Computed values

Calculations on InCu3O2 (space group R-3m) (at 10 GPa) with DFT-r2SCAN yield an electronic density of states near the Fermi level (within about 0.2 eV) of 0.115 states/eV per atom, a Drude ħω_p (rms average over x, y and z) of 2.568 eV, a free-carrier plasma energy in the ab plane of 2.883 eV, an unscreened plasma frequency along c of 1.778 eV, a direction-averaged ρλ of 44.87 10⁻¹⁶ Ω m² and a product of resistivity and electron mean free path in the ab plane of 36.57 10⁻¹⁶ Ω m². With TM, we obtain for WC-type molybdenum monocarbide (+2% (0001) biaxial strain) an electronic density of states near the Fermi level (within about 0.2 eV) of 0.220 states/eV per atom, a ⟨v_F⟩ of 5.493 10⁵ m/s, a strain energy of 19.19 meV per atom and a mean in-plane stress σ_∥ (positive = tensile) of 14.58 GPa. Calculations on 3R-NbS2 (space group R3m) with r²SCAN+D3(BJ)-ATM yield an electronic density of states near the Fermi level (within about 0.2 eV) of 0.925 states/eV per atom and a ⟨v_F⟩ of 2.164 10⁵ m/s. Calculations on MnP-type IrSi (space group Pnma) with DFT-HSE06 yield an electronic density of states near the Fermi level (within about 0.2 eV) of 0.256 states/eV per atom. Calculations on tetragonal AuPt3 (space group I4/mmm) with r²SCAN+D3(BJ) yield an electronic density of states near the Fermi level (within about 0.2 eV) of 1.304 states/eV per atom and a ⟨v_F⟩ of 3.304 10⁵ m/s. With DFT-r2SCAN, we obtain for B2 YZn (space group Pm-3m) (pressurized to 2 GPa) an electronic density of states near the Fermi level (within about 0.2 eV) of 0.928 states/eV per atom and a ⟨v_F⟩ of 3.659 10⁵ m/s. Calculations on rock-salt tantalum carbide (space group Fm-3m) (+1.5% [110] uniaxial strain) with DFT-HSE06 yield an electronic density of states near the Fermi level (within about 0.2 eV) of 0.253 states/eV per atom, a ⟨v_F⟩ of 11.78 10⁵ m/s, a strain energy of 3.990 meV per atom and a uniaxial stress (+ tensile, − compressive) of 7.754 GPa. Calculations on tetragonal Fe2Pd3Cu (space group P4/mmm) (in the unit cell of Fe2Pd3Au) with r²SCAN+SOC yield an electronic density of states near the Fermi level (within about 0.2 eV) of 0.681 states/eV per atom, a maximum local spin moment of 3.319 μB and a highest atom-resolved orbital moment m_L in absolute value of 0.064 μB. Calculations on cubic CaLaCoGa (space group F-43m) with DFT-r2SCAN (remark: not the ground state) yield an electronic density of states near the Fermi level (within about 0.2 eV) of 0.634 states/eV per atom, a ⟨v_F⟩ of 3.893 10⁵ m/s, a spin polarization around the Fermi energy of 3.72 % and a maximum local spin moment of 1.842 μB. With WC, we obtain for YAl2S3 (space group P-3m1) an electronic density of states near the Fermi level (within about 0.2 eV) of 0.364 states/eV per atom. Calculations on Fe2P-type Pt2Ge (space group P-62m) with optB88-vdW yield an electronic density of states near the Fermi level (within about 0.2 eV) of 0.231 states/eV per atom. Calculations on Ta2NbIr (space group P4/mmm) with vdW-DF-cx yield an electronic density of states near the Fermi level (within about 0.2 eV) of 0.681 states/eV per atom and a ⟨v_F⟩ of 4.409 10⁵ m/s. With r²SCAN+rVV10, we obtain for tetragonal NbNiGe (space group I4/mmm) an electronic density of states near the Fermi level (within about 0.2 eV) of 0.680 states/eV per atom. With mBEEF, we obtain for GaP (space group I4mm) an electronic density of states near the Fermi level (within about 0.2 eV) of 0.345 states/eV per atom and a ⟨v_F⟩ of 8.399 10⁵ m/s. With r²SCAN+D3(BJ), we obtain for Hf2SSeTe2 (space group Pm) an electronic density of states near the Fermi level (within about 0.2 eV) of 0.080 states/eV per atom. Calculations on rhombohedral ordered GaTe0.5Se0.5 (space group R-3m) with DFT-PBEsol yield an electronic density of states near the Fermi level (within about 0.2 eV) of 0.400 states/eV per atom, a ⟨v_F⟩ of 9.595 10⁵ m/s, a Hill shear modulus of 22.90 GPa, an E_Hill of 61.17 GPa, a C11 of 91.67 GPa and a C12 of 46.87 GPa.